DFT results

La3SnTe2 (Immm, #71) / r²SCAN+rVV10 / elastic modulus c11 95.3 GPa / elastic modulus c12 13.2 GPa / elastic modulus c13 58.7 GPa / elastic modulus c22 147 GPa / elastic modulus c23 12.9 GPa / elastic modulus c33 91.4 GPa